Within r2SCAN on HSE06 geometries, a substitutional manganese impurity at the hafnium site (Mn_Hf) in HfZrO4 (Pc) (polar orthorhombic phase, Hf and Zr in alternate (001) planes, charge -2, spin 5/2, about C1 symmetry, nucleus: Zr with 7 O at 2.06 to 2.26 Å, 3.43 Å from the atom with the most spin) (remark: hardly checked against measurements for such a metal; the isotropic part is numerically unsure by about 3 MHz; the isotropic part lacks core polarization; in a test radical the isotropic part was over 25% off the all-electron value) is found to have an isotropic hyperfine parameter a for zirconium-91 of -0.22 MHz.

A complex of a substitutional germanium impurity at the zirconium site and a substitutional germanium impurity at the zirconium site (Ge_Zr–Ge_Zr) in monoclinic ZrO2 (P21/c) (charge +1, spin 1/2, about Ci symmetry, nucleus: Zr with 7 O at 2.02 to 2.72 Å, 2.72 Å from the atom with the most spin, mean of 2 alike) was studied in HSE (remark: the isotropic part is numerically unsure by about 3 MHz; the isotropic part lacks core polarization), where its isotropic hyperfine parameter a for zirconium-91 equals 1.16 MHz.

Sc on Hf's site next to Zr on Hf's site in monoclinic HfO2 (P21/c) (charge +1, spin 1, about C1 symmetry, nucleus: Zr with 7 O at 2.04 to 2.28 Å, part of the defect, 4.53 Å from the atom with the most spin) was studied in r2SCAN on HSE06 geometries (remark: the isotropic part is numerically unsure by about 3 MHz; the isotropic part lacks core polarization; in a test radical the isotropic part was over 25% off the all-electron value), where its isotropic hyperfine parameter a for zirconium-91 equals 1.05 MHz.